Crystal; Symmetry; Method; Result
ScNbGe; No. 129; r²SCAN; "states at the Fermi level per eV per atom of its element (Sc 3d) 0.66; states at the Fermi level per eV per atom of its element (Nb 4d) 0.53; states at the Fermi level per eV per atom of its element (Ge 4s) 0.007; states at the Fermi level per eV per atom of its element (Ge 4p) 0.079"
Ba8IrIn2; C2/m; r²SCAN; volume 42.8 Å³ per atom
VW4Cr; P4/mmm; r²SCAN; resistivity times mean free path along worst axis 10.0 ×10⁻¹⁶ Ω m²
PdAgAu2Sn6; P21/c; r²SCAN; "field gradient Vzz (Pd) 1.34 ×10²¹ V/m²; field gradient's asymmetry (Pd) 0.64; quadrupole coupling size (Pd) 21.3 MHz; highest NQR line (Pd) 5.99 MHz; field gradient Vzz (Ag) 4.85 ×10²¹ V/m²; field gradient's asymmetry (Ag) 0.41"
Ti2MoSn; No. 123; r²SCAN; states at Fermi level with spin-orbit coupling 0.56 per eV per atom
TbMn4Al8; No. 139; r²SCAN; "elastic constant (C11) 239 GPa; elastic constant (C12) 28.9 GPa; elastic constant (C13) 33.2 GPa; elastic constant (C33) 200 GPa; elastic constant (C44) 76.2 GPa; elastic constant (C66) 71.8 GPa"
Ba6PtP2; No. 12; r2SCAN+rVV10; elastic constant (C46) 3.9 GPa
Hf4RuCu; No. 123; r²SCAN; volume 18.6 Å³ per atom
CuBe; No. 221; r²SCAN; "electrons per atom (filled shells, Cu 3d) 9.6; band centre from the Fermi level (filled shells, Cu 3d) -3.89 eV"
Nb4As3; No. 63; r²SCAN; "interband ε2 (0.5 eV) 82; interband ε2 (0.75 eV) 51; interband ε2 (1 eV) 48; interband ε2 (1.25 eV) 32; interband ε2 (1.5 eV) 28; interband ε2 (2 eV) 21"
KPt5; No. 191; r²SCAN; computed band gap with spin-orbit coupling 0.00 eV
Cu2SiSe3; Cc; r²SCAN; "bulk over shear modulus 2.27; longitudinal sound speed 4.66 km/s; transverse sound speed 2.46 km/s; mean sound speed 2.75 km/s; Debye temperature 298 K; minimum lattice thermal conductivity 0.71 W/(m K)"
ZrNi6Sn; No. 123; r²SCAN; "reflectance (450 nm) 49 %; reflectance (550 nm) 61 %; reflectance (633 nm) 68 %; reflectance (650 nm) 70 %"
CrNb2O6; C2/c; r2SCAN+U; volume 13.1 Å³ per atom
CrSbS2; No. 7; r2SCAN+rVV10; "states at the Fermi level per eV per atom of its element (Cr 3d) 0.065; states at the Fermi level per eV per atom of its element (Sb 5s) 0.050; states at the Fermi level per eV per atom of its element (Sb 5p) 0.43; states at the Fermi level per eV per atom of its element (S 3p) 0.029"
Cu2FeSiSe4; No. 121; r²SCAN; mean spins with what they induce (Fe) 4 μB